Calculations on Ti6NiBi2 (space group P-62m, #189) with GGA-PBEsol yield a lowest zone-centre optic mode frequency (negative when imaginary) of 80.13 cm^-1.

With HSE06, we obtain for HfAgZn6 (space group P4/mmm, #123) (remark: doubtful: it includes the strain energy of another functional's geometry) a ΔH_f of -0.09 eV per atom.

Calculations on Zn3HgSe4 (space group Fmm2) (Amm2 order) with PBE0 (remark: doubtful: it includes the strain energy of another functional's geometry) yield an energy per atom referenced to the Pmm2 atomic arrangement of -2.988 meV atom⁻¹.

With PET-OMat-S (machine-learned potential), we obtain for Mn3GeTe4 (space group I-42m, #121) (remark: not the ground state) an elastic stiffness coefficient c44 of 10.94 GPa, a ν (Hill average) of 0.321, a longitudinal wave velocity of the polycrystalline aggregate of 2.917 km s⁻¹, an isotropic aggregate V_S of 1.496 km s⁻¹ and a θ_D from the mean sound velocity of 155.7 K.